Computed values

[DFT-r2SCAN] a-InGaZnO4 (cooling rate 3 K/ps), Zn atom (bonded to 4 O; 3.83 Å from the defect) at an O vacancy holding one H (charge -1; as H on metal; the missing O was bonded to 2 Ga and 1 Zn; nearest metals Ga at 1.6 Å, Zn at 1.7 Å, Ga at 2.1 Å, Ga at 3.1 Å and Zn at 3.5 Å) (remark: not checked against measurements; a learned potential made the glass; it may ionize in a larger cell; metals trap two of the electrons, and in HSE06 such forms are almost never as stable as charge +1; without the cell's charged background, about 0.2 eV higher per unit of positive charge; with the core hole its sign may differ): initial-state Zn 1s binding-energy shift (relative to its element's mean in the defect-free film) = -0.35 eV, initial-state Zn 1s binding-energy shift (relative to the same atom without the defect) = 0.02 eV
[DFT-r2SCAN] a-InZnO (In:Zn = 1:3), Zn atom (bonded to 4 O; 3.06 Å from the defect) at an O vacancy holding two H (charge +2; as one H on metal and a hydroxyl; the missing O was bonded to 2 In and 2 Zn; nearest metals Zn at 1.8 Å, Zn at 2.3 Å, In at 2.5 Å, In at 2.6 Å and Zn at 2.8 Å) (remark: not checked against measurements; a learned potential made the glass; without the cell's charged background, about 0.2 eV higher per unit of positive charge; with the core hole its sign may differ): initial-state Zn 1s binding-energy shift (relative to its element's mean in the defect-free film) = 0.00 eV, initial-state Zn 1s binding-energy shift (relative to the same atom without the defect) = 0.28 eV
[DFT-r2SCAN] amorphous phase of In-Ga-Zn-O with 2:3:1 cation stoichiometry, Zn atom (bonded to 4 O; 3.66 Å from the defect) at interstitial H (charge +1; as a hydroxyl; nearest metals Ga at 2.4 Å, Ga at 2.7 Å, In at 2.7 Å, Zn at 2.8 Å and Ga at 2.9 Å) (remark: not checked against measurements; a learned potential made the glass; without the cell's charged background, about 0.2 eV higher per unit of positive charge; with the core hole its sign may differ): initial-state Zn 1s binding-energy shift (relative to its element's mean in the defect-free film) = 0.27 eV, initial-state Zn 1s binding-energy shift (relative to the same atom without the defect) = 0.00 eV